| crystal | space group | system | functional | DOS near E$_F$ (about ±0.2 eV) [states/eV per atom] | spin polarisation in the vicinity of the Fermi level [%] | maximum atom-resolved spin moment [μB] |
|---|---|---|---|---|---|---|
| intermetallic FeCo (110) surface | Pm$\bar{3}$m | 5.9-Å-thick slab | PBEsol | 0.742 | -57.85 | 2.812 |